DFT results

Q: What does DFT (r2SCAN) give for the (131) surface of LaSn2 [Cmmm]?
A: The E_surf is 0.70 J m-2.

Q: What does DFT (r2SCAN) give for the (001) facet of Zr8C4O3 [C2/m]?
A: The E_surf is 1.64 J m-2.